We ran r2SCAN+SOC on Ga1 In2 Zr1 (space group I4/mmm) and found that its calculated E_g is 0.00 eV.

We ran HISS on the (0001) surface of Zn3 Zr1 (space group P6₃/mmc) (slab thickness = 4.3 Å) and found that its calculated E_g is 0.00 eV.

When Ti3MoIr (space group Cmcm) is calculated with DFT (PBEsol), the calculated E_g is 0.00 eV.

When a sheet of HfTaS3Se (space group Pm) (1 layer) is calculated with HSEsol, the calculated E_g is 0.00 eV.

We ran HISS on a (010)-cut slab of Bi1 Sb3 Te6 (around 8 Å in thickness, indices relative to the ordered structure's axes, outermost Te exchanged for Se) and found that its calculated E_g is 1.12 eV.

When ordered Mg₀.₅Hg₀.₅S (space group Pmc2₁) is calculated with v2-sregTM, the calculated E_g is 1.45 eV.

We ran PBEsol+DMFT on Co5 Cu2 (space group C2/m) and found that its calculated E_g is 0.00 eV.

When the (10-10) surface of Ga1 La6 Sn2 (space group P-62m) (slab thickness = 21.2 Å) is calculated with DFT (PBEsol), the calculated E_g is 0.00 eV.

We ran HISS on a (100) film of CaAgCuSi2 (about 8 Å thick, with Pd for the outermost Ag) and found that its calculated E_g is 0.00 eV.

When a sheet of YBr3 (space group R-3) (1 layer) is calculated with HISS, the calculated E_g is 5.92 eV.

We ran HSEsol on the (100) surface of Ir2 Mo1 (space group Pnma) (slab thickness = 4.8 Å) and found that its calculated E_g is 0.00 eV.

When the (100) surface of Al2 As3 Ga1 (space group Pmn2₁) (slab thickness = 4.0 Å) is calculated with hybrid DFT (HSE06), the calculated E_g is 2.52 eV.

We ran DFT (PBEsol) on the (110) surface of Mn3 Ni5 Pt2 (space group Pmmm) (slab thickness = 8.4 Å) and found that its calculated E_g is 0.00 eV.

When ordered Ga₀.₄Al₀.₆P (space group R3m) is calculated with HSEsol, the calculated E_g is 2.06 eV.

When a (101)-cut slab of Mg2 Pd1 Sn2 (around 9 Å in thickness, indices relative to the ordered structure's axes, outermost Mg exchanged for Zn) is calculated with optB88-vdW, the calculated E_g is 0.00 eV.

When the (11-20) surface of wurtzite CdO (space group P63mc) (14.5 Å film) is calculated with MS-PBEl, the calculated E_g is 0.49 eV. As measured, CdO (Fm-3m) has an optical gap of 2.3 eV (undoped).

We ran HSE06+D3 on Ca2 Cl2 S1 (space group R-3m) and found that its calculated E_g is 4.91 eV.

When the (110) surface of C2 N3 Ti8 (space group C2/m) (slab thickness = 10.2 Å) is calculated with DFT (PBEsol), the calculated E_g is 0.00 eV.

When the (010) surface of Cd1 Pb5 Se6 (space group C2/m) (slab thickness = 6.4 Å) is calculated with hybrid DFT (HSE06), the calculated E_g is 0.25 eV.

We ran hybrid DFT (HSE06) on the (100) surface of O5 Ru1 W1 (space group Pmma) (slab thickness = 7.7 Å) and found that its calculated E_g is 0.00 eV.

When O6 Ra1 Sb2 (space group C2/m) is calculated with mBJ, the calculated E_g is 4.74 eV.

When a (001) film of Ti5Ru6As (about 13 Å thick (on the ordered crystal's own axes)) is calculated with hybrid DFT (HSE06), the calculated E_g is 0.00 eV.

When ScAlSe3 (space group Cmc21) is calculated with HSE06+D3, the calculated E_g is 1.84 eV.

When the (100) surface of Ca1 N1 O2 Ta1 (space group I4/mcm) (slab thickness = 8.1 Å) is calculated with HSEsol, the calculated E_g is 2.78 eV. Experiment gives bulk Ca1 N1 O2 Ta1 (perovskite, Pnma) a band gap of 2.4 eV.